DFT results

| formula | case | theory | remark | result |
|---|---|---|---|---|
| bare Ru(0001) surface | reaction [C4H7O]* + Hf(NEtMe)4 → NEtMe* + [C4H7O]Hf(NEtMe)3* (Hf(NEtMe)4 = tetrakis(ethylmethylamido)hafnium) at a full inhibitor layer of butanal (bound by butanal → C4H7O* + ½ H2; 3.8 per nm²), less one molecule per cell,, lateral cell area: 1.57 nm² | rev-vdW-DF2//r2SCAN+rVV10 | not checked against measurements | transition-state energy relative to the separated reactants 0.28 eV; E$_{TS}$ − E$_{IS}$, with the adsorbed state as initial state (IS) 1.25 eV; reaction energy before product desorption, relative to the separated reactants -1.04 eV |
| bare W(110) | reaction HfCp(NMe2)3 → Hf(C5H5)(NMe2)2* + NMe2* (HfCp(NMe2)3 = (cyclopentadienyl)tris(dimethylamido)hafnium) at a full inhibitor layer of ethanol (bound by EtOH → C2H5O* + ½ H2; 6.7 per nm²), less one molecule per cell,, 1.48 nm² cell | optB88-vdW//r2SCAN+rVV10 | not checked against measurements; a higher saddle may lie on the way; an unconfirmed saddle; the reference layer relaxed to a lower form | transition-state energy relative to the separated reactants 2.61 eV; ΔE‡ shift of the TS level by the inhibitor (inhibited − uninhibited, best site on each) 4.84 eV |